A pair made of scandium incorporated on the hafnium sublattice and carbon incorporated on the oxygen sublattice in o-hafnium oxide in Pca2_1 (in its lowest form at each charge) was studied in r²SCAN (remark: the supercell may bias an open shell's anisotropy; not checked against measurements), where its linear strain dependence of the formation energy under in-plane biaxial tension on (001), defect charge +2, Fermi level pinned at the valence band edge equals -104 meV/% and its formation energy change per unit tensile strain under [100] uniaxial stress, q = +2, EF at the valence band maximum equals -17 meV/%.